First-principles data

Calculations on a defect pair of a substitutional bismuth dopant and a substitutional arsenic dopant in diamond-cubic Ge (Fd-3m) (at the measured lattice, charge 0, atom: Bi with 3 Ge at 2.71 Å and 1 As at 3.30 Å, part of the defect) with HSE06 ΔSCF on r2SCAN geometries (remark: such values missed their lab check, which had only other elements; one k-point can split like atoms by about 0.3 eV; the frozen core may make Bi's shifts too large) yield a Bi 4f core-level binding energy shift relative to substitutional Bi on the Ge site in charge state +1 of -0.74 eV.